## α-cristobalite SiO2(101) with 4.9 single silanols per nm², band of the C-H stretch of CH bonded to two C (5 modes per cell) at the reacting site after the step O-H* + SiPh(OMe)3 → O-SiPh(OMe)2* + MeOH, 1.6 nm² cell
DFT (PBEsol) results
remark: such values missed their lab check in r2SCAN+rVV10; the product may have lower forms
intensity-weighted ⟨ν̃_harm⟩: 3090 cm-1

## (2×1)-reconstructed Si(001) with all other surface sites left bare, band of the Ge-Cl stretch of Cl bonded to Ge (one mode per cell) at the reacting site before the step Cl* + H* → HCl(g) (at neighbouring atoms of two dimers in one row (Ge-Cl and Ge-H)), 2.4 nm² per periodic cell
rev-vdW-DF2 results
harmonic vibrational wavenumber ν̃: 350 cm-1